Calculated properties

Mg2SnSiO6 (Cm); rigid-ion Morse (force field) (remark: doubtful: it relaxed to a cell whose proportions differ from the given one's by over 8%); lowest optical phonon at the zone centre (negative if imaginary) -116.9 cm⁻¹
α-Sn (Fd-3m), +0.8% uniaxial strain along [001]; GFN1-xTB (tight binding); lowest optical phonon at the zone centre (negative if imaginary) 213.3 cm⁻¹
TaSe2 (P63/mmc, No. 194); r2SCAN+rVV10; lowest optical phonon at the zone centre (negative if imaginary) 17.42 cm⁻¹
ordered In0.25Ga0.75Se0.75S0.25 (P3m1, No. 156), (0001)-plane biaxial strain: -1%; PET-OMat-S+D3(BJ) (machine-learned potential); lowest optical phonon at the zone centre (negative if imaginary) 19.41 cm⁻¹